DFT results

the aqueous cleavage of the Si-Si bond of SiH2-Si on an edge of a ten-atom cage cut from silicon and capped with H, as on a (100) face (a cluster model of silicon) by HF2⁻ with NH4⁺, 3 further explicit waters, etchant at 1 mol/L, its parts already together, associative path by PBE0-D3(BJ)/SMD//B3LYP-D4 (remark: this method missed its lab check; the change with temperature is unreliable; rough, as its top isn't a saddle; B3LYP-D4 and ωB97M-V disagree, so the saddle may be misplaced) -> log10 k (Eyring, per bond, k in s⁻¹, 80 °C, 1 M preassociated etchant) -5.3
the aqueous cleavage of the Si-Ge bond of SiH3-GeH3 (a cluster model of SiGe) by HF2⁻ with NH4⁺, 3 further explicit waters, etchant at 1 mol/L, its parts already together, associative path by PBE0-D3(BJ)/SMD//B3LYP-D4 (remark: this method missed its lab check; the change with temperature is unreliable; rough, as its top isn't a saddle; ωB97M-V's barriers for Ge and SiGe are far above those from measured etch rates) -> log10 k (Eyring, per bond, k in s⁻¹, 80 °C, 1 M preassociated etchant) -1.5
Si-Si bond oxidation by H2O2 in water (silicon cluster model SiH2(SiH3)-SiH3), 2 more waters included explicitly, 1 mol dm⁻³ etchant, oxidation proceeds stepwise by PBE0-D3(BJ)/SMD//B3LYP-D4 (remark: this method missed its lab check; the change with temperature is unreliable) -> base-10 logarithm of the per-bond Eyring rate in s⁻¹ at 80 °C and an etchant concentration of 1 mol L⁻¹ -6.5
aqueous cleavage of the Si-O bond of Si(CH=CH2)(CH3)2-OSiH3 (a cluster model of a silylated oxide or low-k film) by water, direct mechanism in pure water, no adduct, 3 extra explicit H2O by PBE0-D3(BJ)/SMD//B3LYP-D4 (remark: this method missed its lab check; the change with temperature is unreliable) -> log10 k (Eyring, per bond, k in s⁻¹, 80 °C, pure water) -8.6, log10 k (Eyring, per bond, k in s⁻¹, 160 °C, pure water) -6.4
the aqueous cleavage of the Si-N bond of SiCl(OH)2-NHSiH3 (a cluster model of nitride with leftover Cl) by H3PO4 with H3O⁺, 3 further explicit waters, etchant at 1 mol/L, its parts already together, associative path by r²SCAN-D4/SMD//B3LYP-D4 (remark: this method missed its lab check; the change with temperature is unreliable; ωB97M-V's Si-N barriers are far below those from measured etch rates) -> log10 k (Eyring, per bond, k in s⁻¹, 80 °C, 1 M preassociated etchant) 5.5, log10 k (Eyring, per bond, k in s⁻¹, 160 °C, 1 M preassociated etchant) 4.8
the aqueous cleavage of the W-O bond of WO2(OH)-OWO2OH (a cluster model of WO3) by two HF, 3 further explicit waters, etchant at 1 mol/L, its parts already together, a path on which the metal first binds the new group by r²SCAN-D4/SMD//B3LYP-D4 (remark: this method missed its lab check; the change with temperature is unreliable; the metal has fewer neighbors than in many solids, so may react far more easily than its film; the metal may hold too few waters; ωB97M-V's barriers on metals are below measured ones; forms with a further bridge, which can be much lower, were left out) -> log10 k (Eyring, per bond, k in s⁻¹, 80 °C, 1 M preassociated etchant) 5.3
Si–Ge bond cleavage in SiH2(OH)-GeH3 (SiGe cluster model) by HF2⁻ and NH4⁺ in aqueous solution, associative route in 1 M pre-associated etchant with 3 extra explicit solvent waters by PBE0-D3(BJ)/SMD//B3LYP-D4 (remark: this method missed its lab check; the change with temperature is unreliable; ωB97M-V's barriers for Ge and SiGe are far above those from measured etch rates) -> log10 k (Eyring, per bond, k in s⁻¹, 80 °C, 1 M preassociated etchant) 3.6
the aqueous cleavage of the Si-O bond of Si(OH)3-OSi(OH)3 (a cluster model of SiO2) by HF, 4 further explicit waters, etchant at 1 mol/L, associative path by LC-ωPBE-D3(BJ)/SMD//B3LYP-D4 (remark: this method missed its lab check; the change with temperature is unreliable) -> base-10 logarithm of the per-bond Eyring rate in s⁻¹ at 80 °C and an etchant concentration of 1 mol L⁻¹ 2.0
the aqueous cleavage of the Si-O bond of SiH(CH3)2-OSiH3 (a cluster model of a silylated oxide or low-k film) by water, 3 further explicit waters, in pure water, direct path with no adduct by r²SCAN-D4/SMD//B3LYP-D4 (remark: this method missed its lab check; the change with temperature is unreliable) -> log10 k (Eyring, per bond, k in s⁻¹, 80 °C, pure water) -4.4, log10 k (Eyring, per bond, k in s⁻¹, 160 °C, pure water) -2.9
hydrolysis of the Si–O bond in the SiO2 cluster model Si(OH)F2-OSiH3 by H2O in aqueous solution, associative route in pure H₂O, 6 explicit waters in addition to the reactants by PBE0-D3(BJ)/SMD//B3LYP-D4 (remark: this method missed its lab check; the change with temperature is unreliable) -> log10 k (Eyring, per bond, k in s⁻¹, 80 °C, pure water) 6.7, log10 k (Eyring, per bond, k in s⁻¹, 160 °C, pure water) 6.1
HF-induced splitting of AlF2(H2O)-NHAl(OH)2(H2O) (AlN model cluster) at its Al–N bond with H3O⁺ as co-reactant under aqueous conditions, with 3 extra waters treated explicitly, 1 mol L⁻¹ preassembled etchant, metal first coordinates the incoming group by LC-ωPBE-D3(BJ)/SMD//B3LYP-D4 (remark: this method missed its lab check; the change with temperature is unreliable; the metal has fewer neighbors than in many solids, so may react far more easily than its film; the metal may hold too few waters; ωB97M-V's barriers on metals are below measured ones; forms with a further bridge, which can be much lower, were left out) -> log10 k (Eyring, per bond, k in s⁻¹, 80 °C, 1 M preassociated etchant) 5.2
aqueous cleavage of the Si-O bond of Si(OH)2-O in the ring Si(OH)2O(SiH2O)4 (a cluster model of SiO2) by HF with HCl, associative route in 1 M pre-associated etchant with 3 extra explicit solvent waters by r²SCAN-D4/SMD//B3LYP-D4 (remark: this method missed its lab check; the change with temperature is unreliable) -> log10 k (Eyring, per bond, k in s⁻¹, 80 °C, 1 M preassociated etchant) 3.1
oxidative attack of H2O2 together with NH3 on the Si–Si bond of the silicon model cluster Si(SiH3)3-SiH3 in water, 3 additional explicit water molecules, 1 M preassociated etchant, stepwise oxidation by LC-ωPBE-D3(BJ)/SMD//B3LYP-D4 (remark: this method missed its lab check; the change with temperature is unreliable) -> log10 k (Eyring, per bond, k in s⁻¹, 80 °C, 1 M preassociated etchant) -3.3
Si–N bond cleavage by aqueous H2F3⁻ in the silicon nitride cluster model Si(NHSiH3)F2-NHSiH3, 3 additional explicit H₂O, etchant at 1 mol L⁻¹, associative reaction path by PBE0-D3(BJ)/SMD//B3LYP-D4 (remark: this method missed its lab check; the change with temperature is unreliable; rough, as its top isn't a saddle; ωB97M-V's Si-N barriers are far below those from measured etch rates) -> base-10 logarithm of the per-bond Eyring rate in s⁻¹ at 80 °C and an etchant concentration of 1 mol L⁻¹ 4.3
Hf–N bond scission by HCl(aq) in the HfF3-NH2 cluster model of an oxidized Hf nitride surface, with 3 extra waters treated explicitly, 1 mol L⁻¹ preassembled etchant, metal first coordinates the incoming group by PBE0-D3(BJ)/SMD//B3LYP-D4 (remark: this method missed its lab check; the change with temperature is unreliable; the metal has fewer neighbors than in many solids, so may react far more easily than its film; the metal may hold too few waters; ωB97M-V's barriers on metals are below measured ones) -> log10 k (Eyring, per bond, k in s⁻¹, 80 °C, 1 M preassociated etchant) 5.3
H3PO4-induced splitting of GaCl2(H2O)-NHGa(OH)2(H2O) (GaN model cluster) at its Ga–N bond under aqueous conditions, 3 additional explicit waters, etchant concentration 1 mol/L, via initial coordination of the entering group to the metal by r²SCAN-D4/SMD//B3LYP-D4 (remark: this method missed its lab check; the change with temperature is unreliable; the metal has fewer neighbors than in many solids, so may react far more easily than its film; the metal may hold too few waters; ωB97M-V's barriers on metals are below measured ones; forms with a further bridge, which can be much lower, were left out) -> base-10 logarithm of the per-bond Eyring rate in s⁻¹ at 80 °C and an etchant concentration of 1 mol L⁻¹ 4.1, base-10 logarithm of the per-bond Eyring rate in s⁻¹ at 160 °C and an etchant concentration of 1 mol L⁻¹ 5.6
the aqueous cleavage of the Si-O bond of Si(OH)2F-OSiH3 (a cluster model of SiO2) by H3PO4, 2 further explicit waters, etchant at 1 mol/L, associative path by PBE0-D3(BJ)/SMD//B3LYP-D4 (remark: this method missed its lab check; the change with temperature is unreliable) -> base-10 logarithm of the per-bond Eyring rate in s⁻¹ at 80 °C and an etchant concentration of 1 mol L⁻¹ 3.6, base-10 logarithm of the per-bond Eyring rate in s⁻¹ at 160 °C and an etchant concentration of 1 mol L⁻¹ 3.4
H3PO4-induced splitting of SiF3-OSiH3 (SiO2 model cluster) at its Si–O bond under aqueous conditions, 2 additional explicit H₂O, etchant at 1 mol L⁻¹, associative reaction path by LC-ωPBE-D3(BJ)/SMD//B3LYP-D4 (remark: this method missed its lab check; the change with temperature is unreliable) -> base-10 logarithm of the per-bond Eyring rate in s⁻¹ at 80 °C and an etchant concentration of 1 mol L⁻¹ 4.1, base-10 logarithm of the per-bond Eyring rate in s⁻¹ at 160 °C and an etchant concentration of 1 mol L⁻¹ 4.0
the aqueous cleavage of the Si-H bond of Si(OSiH3)3-H (a cluster model of silicon's native oxide) by water (helped by ethylenediamine), 3 further explicit waters, etchant at 1 mol/L, associative path by ωB97M-V/SMD//B3LYP-D4 (remark: this method missed its lab check) -> base-10 logarithm of the per-bond Eyring rate in s⁻¹ at 25 °C and an etchant concentration of 1 mol L⁻¹ 1.9, per-bond log_10(k_TST/L mol⁻¹ s⁻¹) at 25 °C in the dilute limit 1.9
HF-induced splitting of SiH(GeH3)(OH)-GeH3 (SiGe model cluster) at its Si–Ge bond with H3O⁺ as co-reactant under aqueous conditions, associative route in 1 M pre-associated etchant with 3 extra explicit solvent waters by r²SCAN-D4/SMD//B3LYP-D4 (remark: this method missed its lab check; the change with temperature is unreliable; ωB97M-V's barriers for Ge and SiGe are far above those from measured etch rates) -> log10 k (Eyring, per bond, k in s⁻¹, 80 °C, 1 M preassociated etchant) -2.5
the aqueous cleavage of the Si-H bond of SiF3-H by OH⁻ with N(CH3)4⁺, 3 further explicit waters, etchant at 1 mol/L, its parts already together, associative path by LC-ωPBE-D3(BJ)/SMD//B3LYP-D4 (remark: this method missed its lab check; the change with temperature is unreliable; another path, with a much lower barrier, may be taken instead) -> log10 k (Eyring, per bond, k in s⁻¹, 80 °C, 1 M preassociated etchant) -2.1
H3O⁺-assisted aqueous reaction of HF with the low-k SiOCH model cluster Si(CH3)2(OH)-OSiH3 that breaks the Si–O bond, extra explicit H2O: 3, etchant: 1 mol/L, preassociated, pathway: direct, no adduct by r²SCAN-D4/SMD//B3LYP-D4 (remark: this method missed its lab check) -> log10 k (Eyring, per bond, k in s⁻¹, 25 °C, 1 M preassociated etchant) -2.2
Si–Si bond cleavage in SiHF2-SiH3 (a cluster model of silicon) via acid hydrolysis with aqueous H3O⁺, 3 additional explicit H₂O, etchant at 1 mol L⁻¹, associative reaction path by LC-ωPBE-D3(BJ)/SMD//B3LYP-D4 (remark: this method missed its lab check; the change with temperature is unreliable; probably too high, as the hydronium must stay beside the bond) -> base-10 logarithm of the per-bond Eyring rate in s⁻¹ at 80 °C and an etchant concentration of 1 mol L⁻¹ -13.0, base-10 logarithm of the per-bond Eyring rate in s⁻¹ at 160 °C and an etchant concentration of 1 mol L⁻¹ -10.1
HF-induced splitting of GaCl2(H2O)-OGa(OH)2(H2O) (Ga2O3 model cluster) at its Ga–O bond with H3O⁺ as co-reactant under aqueous conditions, with 3 extra waters treated explicitly, 1 mol L⁻¹ preassembled etchant, metal first coordinates the incoming group by LC-ωPBE-D3(BJ)/SMD//B3LYP-D4 (remark: this method missed its lab check; the change with temperature is unreliable; rough, as its top isn't a saddle; the metal has fewer neighbors than in many solids, so may react far more easily than its film; the metal may hold too few waters; ωB97M-V's barriers on metals are below measured ones; forms with a further bridge, which can be much lower, were left out) -> log10 k (Eyring, per bond, k in s⁻¹, 80 °C, 1 M preassociated etchant) 9.2
oxidative attack of peracetic acid on the Ge–Si bond of Ge(SiH3)(OH)F–SiH3 (a cluster mimicking SiGe) in aqueous medium, 3 more waters included explicitly, 1 mol dm⁻³ etchant, oxidation proceeds stepwise by LC-ωPBE-D3(BJ)/SMD//B3LYP-D4 (remark: this method missed its lab check; the change with temperature is unreliable; ωB97M-V's barriers for Ge and SiGe are far above those from measured etch rates) -> base-10 logarithm of the per-bond Eyring rate in s⁻¹ at 80 °C and an etchant concentration of 1 mol L⁻¹ -1.0
the aqueous oxidation of the Ge-H bond of Ge(GeH3)(SiH3)2-H (a cluster model of SiGe) by peracetic acid, 3 further explicit waters, etchant at 1 mol/L, one-step oxidation by PBE0-D3(BJ)/SMD//B3LYP-D4 (remark: this method missed its lab check; the change with temperature is unreliable; B3LYP-D4 and ωB97M-V disagree, so the saddle may be misplaced; ωB97M-V's barriers for Ge and SiGe are far above those from measured etch rates) -> base-10 logarithm of the per-bond Eyring rate in s⁻¹ at 80 °C and an etchant concentration of 1 mol L⁻¹ -1.9
attack of aqueous OH⁻ on the SiGe cluster model Si(OH)3-Si(SiH3)2GeH3 with cleavage of the Si–Si bond, 3 additional explicit H₂O, etchant at 1 mol L⁻¹, associative reaction path by PBE0-D3(BJ)/SMD//B3LYP-D4 (remark: this method missed its lab check; the change with temperature is unreliable) -> base-10 logarithm of the per-bond Eyring rate in s⁻¹ at 80 °C and an etchant concentration of 1 mol L⁻¹ 3.2
HF-induced splitting of Sn(OH)F2-OSn(OH)3 (SnO2 model cluster) at its Sn–O bond with H3O⁺ as co-reactant under aqueous conditions, with 3 extra waters treated explicitly, 1 mol L⁻¹ preassembled etchant, metal first coordinates the incoming group by r²SCAN-D4/SMD//B3LYP-D4 (remark: this method missed its lab check; the change with temperature is unreliable; the metal has fewer neighbors than in many solids, so may react far more easily than its film; the metal may hold too few waters; ωB97M-V's barriers on metals are below measured ones; forms with a further bridge, which can be much lower, were left out) -> log10 k (Eyring, per bond, k in s⁻¹, 80 °C, 1 M preassociated etchant) 2.6
B-O bond breaking by aqueous H3PO4 etchant in a B(OH)2-OSi(OH)3 cluster model of BSG (borosilicate glass), 6 additional explicit H₂O, etchant at 1 mol L⁻¹, associative reaction path by PBE0-D3(BJ)/SMD//B3LYP-D4 (remark: this method missed its lab check; the change with temperature is unreliable) -> base-10 logarithm of the per-bond Eyring rate in s⁻¹ at 80 °C and an etchant concentration of 1 mol L⁻¹ 2.8, base-10 logarithm of the per-bond Eyring rate in s⁻¹ at 160 °C and an etchant concentration of 1 mol L⁻¹ 2.7
aqueous H2O2/F⁻ oxidation of the Si-H bond, with Si(SiH3)2(OH)-H as a cluster model of silicon, 3 additional explicit water molecules, 1 M preassociated etchant, stepwise oxidation by ωB97M-V/C-PCM//B3LYP-D4 (remark: this method missed its lab check; the change with temperature is unreliable) -> log10 k (Eyring, per bond, k in s⁻¹, 80 °C, 1 M preassociated etchant) -1.9
Zr–O bond cleavage in the zirconium silicate cluster model Zr(OSiH3)2(OH)–OSiH3 by aqueous H2O2 with the reagent's O–O bond left intact, 3 additional explicit waters, etchant concentration 1 mol/L, via initial coordination of the entering group to the metal by ωB97M-V/C-PCM//B3LYP-D4 (remark: this method missed its lab check; the change with temperature is unreliable; the metal has fewer neighbors than in many solids, so may react far more easily than its film; the metal may hold too few waters; ωB97M-V's barriers on metals are below measured ones; forms with a further bridge, which can be much lower, were left out) -> base-10 logarithm of the per-bond Eyring rate in s⁻¹ at 80 °C and an etchant concentration of 1 mol L⁻¹ 4.6
the aqueous cleavage of the Ga-O bond of Ga(OH)2(H2O)-OSi(OH)3 (a cluster model of a silicate of Ga) by HF with H3O⁺, 3 further explicit waters, etchant at 1 mol/L, its parts already together, a path on which the metal first binds the new group by PBE0-D3(BJ)/SMD//B3LYP-D4 (remark: this method missed its lab check; the change with temperature is unreliable; the metal has fewer neighbors than in many solids, so may react far more easily than its film; the metal may hold too few waters; ωB97M-V's barriers on metals are below measured ones; forms with a further bridge, which can be much lower, were left out) -> log10 k (Eyring, per bond, k in s⁻¹, 80 °C, 1 M preassociated etchant) 6.5